DFT results

Compound & Space group & Method & Result \\
\hline
CuGd₂RbS₄ & #63 & DFT (PBE) & density 5.06 g/cm³; energy relative to the most stable decomposition products -29 meV/atom; cohesive energy per atom 4.66 eV per atom \\
Nd2MnPdO6 & P21/c & r2SCAN+U & formation energy -2.58 eV per atom \\
MgMn2P2 & P-4m2 & r2SCAN+rVV10 & formation energy -0.62 eV per atom \\
ordered Mg₀.₅Zn₀.₅MnGe & #99 & r2SCAN meta-GGA & density 5.73 g/cm³; energy relative to the most stable decomposition products 41 meV/atom; cohesive energy per atom 3.07 eV per atom; DOS(E_F) 0.38 per eV per atom \\
AlYF₆ & #148 & r2SCAN0 & calculated bandgap energy 11.15 eV \\
Tb₂SF₄ & #166 & DFT (PBE) & volume 14.2 A^3/atom \\
K3OI & P63/mmc & DFT (PBE) & density 2.46 g/cm³; cohesive energy per atom 2.63 eV per atom \\
ReBaO₃N & #62 & HSE06 hybrid DFT & net spin moment 0.00 Bohr magnetons per atom \\